Computed values

BeGeSb2 (I-42d), (211) surface; r²SCAN+rVV10; surface energy 0.87 J/m²
BaCdPF (P4/nmm), (103) surface; DFT-r2SCAN; surface energy 0.65 J/m²
Sb5B22N22H2Br7F2 (P1), (001) surface; r²SCAN+rVV10; surface energy 0.13 J/m²
SiI4 (I-42m), (211) surface; DFT-r2SCAN; surface energy 0.03 J/m²
HfNbMn3Ga (P63mc), (10-12) surface; DFT-r2SCAN; surface energy 2.26 J/m²
titanium manganese nickel silicide Ti2MnNiSi2 (P21/m), (11-2) surface; r²SCAN+rVV10; surface energy 2.48 J/m²
Zr-Ti-Mn-Co compound ZrTi3Mn6Co2 (P3m1), (11-22) surface; DFT-r2SCAN; surface energy 2.06 J/m²
CuFeS2 (I-42d), (100) surface; DFT-r2SCAN; surface energy 0.71 J/m²
elemental sulfur (I41/acd), (310) surface; r²SCAN+D4; surface energy 0.07 J/m²
Fe-Ni-Pt compound FeNi2Pt2 (Cmmm), (311) surface; DFT-r2SCAN; surface energy 2.04 J/m²
Co7NiSi16 (Fm-3m), (111) surface, no spin; DFT-r2SCAN; surface energy 1.66 J/m²
manganese iron iridium boride MnFe2IrB2 (I41md), (001) surface; DFT-r2SCAN; surface energy 2.42 J/m²
YSc2Bi2Te (P63/mmc), (20-21) surface; DFT-r2SCAN; surface energy 0.77 J/m²
V3Tc3MnRu (R-3m), (11-20) surface; r²SCAN+rVV10; surface energy 3.30 J/m²
zirconium(IV) oxide (P63/mmc), (21-30) surface; DFT-r2SCAN (remark: perhaps lowered by a distortion); surface energy 0.67 J/m² [experimental value: ZrO2 (amorphous): mean surface energy 0.5 J/m² (surface in air, drop solution calorimetry)]
cadmium tin arsenide CdSn2As2 (I41/amd), (112) surface; r²SCAN+rVV10; surface energy 0.52 J/m²
LuScVFe3 (R3m), (10-14) surface; DFT-r2SCAN; surface energy 2.02 J/m²
Cr4Pd (I4/m), (310) surface; r²SCAN+rVV10; surface energy 2.43 J/m²
Sc6Mn3Ni6RuGa2 (C2/m), (001) surface; DFT-r2SCAN; surface energy 1.90 J/m²
RaCN2 (I4/mcm), (312) surface; DFT-r2SCAN; surface energy 0.58 J/m²
sodium cadmium zinc bromide Na2CdZnBr4 (I-42m), (102) surface; DFT-r2SCAN; surface energy 0.01 J/m²
manganese rhodium germanide MnRhGe (P63/mmc), (10-12) surface; DFT-r2SCAN; surface energy 1.21 J/m²
Fe-Co-Rh compound Fe7CoRh6 (P4/mmm), (110) surface; DFT-r2SCAN; surface energy 2.15 J/m²
Nb-W-Bi compound Nb6WBi (Pm-3), (100) surface; DFT-r2SCAN; surface energy 2.04 J/m²